Calculated properties

Within LAK on r2SCAN geometries, a Zn atom (bonded to 4 O; 3.29 Å from the defect) at an O vacancy holding two H (charge +2; as one H on metal and a hydroxyl; the missing O was bonded to 2 In, 1 Ga and 1 Zn; nearest metals Ga at 1.9 Å, Zn at 2.1 Å, In at 2.3 Å, In at 2.5 Å and Zn at 3.3 Å) in amorphous InGaZnO4 quenched at 3 K/ps (remark: such values missed their lab check; a learned potential made the glass) is found to have a ⁶⁷Zn quadrupolar coupling constant C_Q of 19.3 MHz.